Simulation summary

WC+SOC predicts that Al5Hf [Cmmm] (+2% uniaxial strain along [001]) has a DOS near EF (about ±0.2 eV) of 0.542 states/eV per atom.